low-density amorphous InGaZnO4 (4.75 g/cm³), O atom (bonded to 2 In and 1 Ga; to 3 In and 1 Ga without the defect; 3.29 Å from the defect) at an O vacancy holding two H (charge +2; as one H on metal and a hydroxyl; the missing O was bonded to 2 In and 1 Ga; nearest metals Ga at 1.7 Å, In at 2.0 Å, In at 2.4 Å, Ga at 3.3 Å and Zn at 3.8 Å)
functional: r2SCAN
remark: such values missed their lab check; a learned potential made the glass
¹⁷O QCC (C_Q): -3.96 MHz
electric field gradient asymmetry parameter: 0.86

alpha-quartz silicon dioxide, complex formed by a P dopant on a Si site and an O monovacancy, net magnetization 0 μB (q = +3), 1 μB (q = +2), metastable geometry for q = +2
functional: HSE06
remark: it has rearranged away from the named sites; the pair isn't bound at some charges; an unsure charge correction; such energies were too low in their lab check
E_em for electron capture at q = +3 (vertical, if radiative): 2.27 eV
vertical excitation energy from the defect level to the CBM, initial charge state +2: 6.68 eV
vertical emission energy for radiative hole capture at charge state +2: 1.14 eV
Franck-Condon photoionization energy for hole release from charge +3: 5.56 eV